First-principles data

Formula, Symmetry, Functional, Result
KRhNpSe₃, P2₁/m, r²SCAN+rVV10, states at Fermi level with spin-orbit coupling 0.37 per eV per atom
Cs₅AlH₈, I4̄, HSE06 hybrid DFT, calculated band gap 3.5 eV
ordered Zr₀.₅Ti₀.₅Cu, P4/mmm, r2SCAN meta-GGA, mean Bader charge (Zr) 1.20 e; mean Bader charge (Ti) 1.27 e; mean Bader charge (Cu) -1.23 e
Cd₂SnAs₄, Pnma, r²SCAN+rVV10, bulk modulus 49 GPa
YbNiGa₄, Cmcm, r2SCAN meta-GGA, absorption of a small sphere in water (400 to 700 nm) 12 μm²/μm³; absorption of a small sphere in water (700 to 1350 nm) 3.6 μm²/μm³
BeO, P63/m, r²SCAN shifted to the HSE06 gap, onset of direct absorption at 1 per μm 8.40 eV; calculated onset above band gap 0.09 eV; onset of direct absorption at 10 per μm 8.79 eV; direct absorption at 589 nm 0.00 per μm; efficiency of an ideal solar cell 0.5 μm thick by direct absorption 0.0 %
FeSi3, P21/m, r2SCAN meta-GGA, net moment 0.0 μB/atom
BaCuZn₂, R3m, r2SCAN meta-GGA, width of hyperbolic range 0.00 eV; mean interband ε2 from 800 to 2500 nm 24
SbTe₂, Cmce, HSE06 hybrid DFT, calculated band gap 0.0 eV
Mg₂PtAu₆, C2/m, r2SCAN meta-GGA, elastic constant (C46) 2.4 GPa
La3SbTe2, Immm, r²SCAN+rVV10, elastic constant (C44) 16.5 GPa; elastic constant (C55) 67.3 GPa; elastic constant (C66) 16.7 GPa
Bi₂CuTaO₆, P2₁/c, r2SCAN meta-GGA, "electrons per atom (filled shells, Ta 5d) 2.4; band centre from the valence band top (filled shells, Ta 5d) -5.48 eV; electrons per atom (filled shells, O 2p) 5.0; band centre from the valence band top (filled shells, O 2p) -4.29 eV"
olivine LiMgAsO₄, -, r2SCAN meta-GGA, field gradient Vzz (Li) -0.094 ×10²¹ V/m²; field gradient's asymmetry (Li) 0.96; quadrupole coupling size (Li) 0.091 MHz; highest NQR line (Li) 0.052 MHz; field gradient Vzz (Mg) 0.97 ×10²¹ V/m²; field gradient's asymmetry (Mg) 0.10
Sr₂ZnGa₃Al₄, P4̄m2, r2SCAN meta-GGA, permittivity at 633 nm (ε1) 8.9; permittivity at 633 nm (ε2) 28
C14H14CoN8O2, P21/c, r²SCAN+rVV10, electron mass within layers 4.9 m_e; electron density of states mass 6.1 m_e; effective density of conduction states at 300 K 3.7e+20 per cm³; distance to the next conduction band of its spin 0.18 eV; hole mass 2.9 m_e; hole mass within layers 2.0 m_e
Mg₂Au₂Sb, P4/mbm, r2SCAN meta-GGA, "electrons per atom (filled shells, Au 5d) 9.8; band centre from the Fermi level (filled shells, Au 5d) -5.21 eV; electrons per atom (filled shells, Sb 5s) 1.9; band centre from the Fermi level (filled shells, Sb 5s) -9.50 eV; electrons per atom (filled shells, Sb 5p) 3.9; band centre from the Fermi level (filled shells, Sb 5p) -3.53 eV"
Li2ScNpF8, C2, r2SCAN meta-GGA, nearest neighbours (Li–F) 1.88 Å; nearest neighbours (Sc–F) 2.09 Å; nearest neighbours (Np–F) 2.34 Å
Mg₂Rh₁₂B₇, P6̄, r2SCAN meta-GGA, unscreened plasma energy of free electrons 2.21 eV; least unscreened plasma energy over polarisations 2.09 eV; lowest plasmon 16.85 eV; plasmonic quality −ε1/ε2 at 633 nm 0.08; sunlight absorbed by an opaque piece 40 %; daylight through a 10 nm film 21 %
Ti2Pd2GaAl, P-6m2, r2SCAN meta-GGA, mean Bader charge (Ti) 1.25 e; mean Bader charge (Pd) -1.81 e; mean Bader charge (Ga) -0.08 e; mean Bader charge (Al) 1.21 e
Sc₈SbAs₃Te₄, R3̄m, r2SCAN meta-GGA, bulk modulus 75 GPa
Zr12Co6Sn, Im-3, r2SCAN meta-GGA, volume 19 Å³/atom
CoFeF₄, P2₁/c, HSE06 hybrid DFT, calculated least direct gap 3.72 eV
ScNi₄Ga, F4̄3m, r2SCAN meta-GGA, "electrons per atom (filled shells, Sc 3d) 2.0; band centre from the Fermi level (filled shells, Sc 3d) -2.67 eV; electrons per atom (filled shells, Ni 3d) 8.9; band centre from the Fermi level (filled shells, Ni 3d) -2.10 eV; electrons per atom (filled shells, Ga 4s) 1.3; band centre from the Fermi level (filled shells, Ga 4s) -7.31 eV"
NaLiRhCl₆, P3̄1c, r2SCAN meta-GGA, plasma frequency 0.90 eV; rms Fermi velocity 1.18 ×10⁵ m/s; resistivity times mean free path 74.9 ×10⁻¹⁶ Ω m²; lowest plasma frequency 0.81 eV; highest plasma frequency 1.06 eV; resistivity times mean free path along best axis 55.2 ×10⁻¹⁶ Ω m²